Crystal  Space group  Case  Method  Result
MoCo2Si3  R3m  -  DFT (PBEsol)  cell volume per atom 13.2 A^3/atom
Sn2V2S3Se5  Cm  -  r2SCAN+D3(BJ)  electronic density of states near the Fermi level (within about 0.4 eV) 0.374 states/eV per atom; spin polarization near the Fermi level 55.74 %; largest atomic spin magnetic moment 1.201 μ_B
NbTlNa2O4  I-42m  (100) face, 5.9 Å film  r2SCAN meta-GGA  VBM depth below vacuum 6.39 eV
NiAs-type AlAs  -  O incorporated on the As sublattice (OAs), 1 in 18  DFT (PBEsol)  ΔE_sub -2.71 eV